DFT results

[HSE06+D3] SnCdCu2Se3S (space group Cm): B (HSE06) = 68 GPa, G_HSE06 = 23 GPa, Young's modulus calculated with HSE06 = 62 GPa, mean sound speed = 2.252 km/s, lowest shear modulus over all planes and directions = 12.8 GPa
[HSE] rock-salt ScS (space group Fm-3m): B (HSE06) = 111 GPa, G_HSE06 = 57 GPa, Young's modulus calculated with HSE06 = 146 GPa
[HSE] Sc2KF7 (space group Cmmm): B (HSE06) = 79 GPa, G_HSE06 = 36 GPa, Young's modulus calculated with HSE06 = 94 GPa
[HSE] AlScCO (space group R-3m): B (HSE06) = 187.4 GPa, G_HSE06 = 132 GPa, Young's modulus calculated with HSE06 = 320 GPa